r²SCAN predicts that antisite arsenic on the gallium sublattice in CuAu-I ordered In0.5Ga0.5As (No. 115) (In and Ga in alternate (001) planes (the real alloy is mostly random), charge +2) (remark: such values missed their lab check, which had only other elements; one k-point can split like atoms by about 0.3 eV) has an initial-state Ga 2p binding-energy shift from the perfect crystal (mean over 4 atoms 4.2 Å from the defect's centre) of 0.51 eV and an initial-state In 3d binding-energy shift from the perfect crystal (mean over 7 atoms 4.2 Å from the defect's centre) of 0.49 eV.
r²SCAN gives Se on N's site in wurtzite GaN (P63mc) (charge +1) (remark: such values missed their lab check, which had only other elements) an initial-state Ga 2p binding-energy shift from the perfect crystal (mean over 4 atoms 2.3 Å from the defect's centre) of 0.84 eV and an initial-state Ga 2p binding-energy shift from the perfect crystal (one atom 3.3 Å from the defect's centre) of 0.52 eV.
r²SCAN gives C on O's site next to N on O's site in beta-Ga2O3 (C2/m) (charge +1, on the O site with 3 Ga at 1.84 to 1.94 Å) (remark: such values missed their lab check, which had only other elements) an initial-state Ga 2p binding-energy shift from the perfect crystal (one atom 2.3 Å from the defect's centre, the lower in value of 2 sorts there) of 0.21 eV, an initial-state Ga 2p binding-energy shift from the perfect crystal (one atom 2.3 Å from the defect's centre, the higher in value of 2 sorts there) of 0.38 eV, an initial-state Ga 2p binding-energy shift from the perfect crystal (one atom 2.4 Å from the defect's centre, the lower in value of 2 sorts there) of 0.23 eV, an initial-state Ga 2p binding-energy shift from the perfect crystal (one atom 2.4 Å from the defect's centre, the higher in value of 2 sorts there) of 0.46 eV, an initial-state Ga 2p binding-energy shift from the perfect crystal (mean over 2 atoms 3.1 Å from the defect's centre) of 0.28 eV and an initial-state Ga 2p binding-energy shift from the perfect crystal (mean over 2 atoms 3.5 Å from the defect's centre) of 0.85 eV.
r²SCAN predicts that an arsenic vacancy defect in AsGa (charge +3) (remark: such values missed their lab check, which had only other elements; one k-point can split like atoms by about 0.3 eV) has an initial-state Ga 2p binding-energy shift from the perfect crystal (mean over 4 atoms 3.0 Å from the defect's centre) of 1.27 eV.
r²SCAN gives aluminum on the gallium site neighboring lithium on the zinc site in GaInO4Zn (No. 10) (Ga and Zn ordered in rows, charge -1) (remark: such values missed their lab check, which had only other elements) an initial-state Ga 2p binding-energy shift from the perfect crystal (one atom 2.7 Å from the defect's centre) of -0.36 eV, an initial-state Zn 2p binding-energy shift from the perfect crystal (one atom 2.8 Å from the defect's centre, the lower in value of 2 sorts there) of -0.42 eV, an initial-state Zn 2p binding-energy shift from the perfect crystal (one atom 2.8 Å from the defect's centre, the higher in value of 2 sorts there) of -0.32 eV, an initial-state Ga 2p binding-energy shift from the perfect crystal (one atom 2.8 Å from the defect's centre) of -0.47 eV, an initial-state Zn 2p binding-energy shift from the perfect crystal (one atom 4.3 Å from the defect's centre) of -0.33 eV and an initial-state Ga 2p binding-energy shift from the perfect crystal (one atom 4.3 Å from the defect's centre) of -0.22 eV.